YMn2GeC (100) surface (No. 63), 7.4 Å film
functional: DFT-PBEsol
surface energy: 2.21 J/m²